Computed values

Ta2PtBe2 in P4/mbm, (310) surface; r2SCAN meta-GGA; specific surface energy 3.2 J/m^2
Pb2WO5 in No. 12; r2SCAN meta-GGA; energy of the self-trapped electron level below the conduction band edge 1.89 eV; stabilization energy due to electron self-trapping 0.47 eV; small electron polaron binding energy on a metal or metalloid site 0.47 eV